Calculated properties

Within mTASK, half-Heusler SnIrTa is found to have a directional harmonic mean hole mass ⟨1/mh*⟩⁻¹ of 0.637 m₀.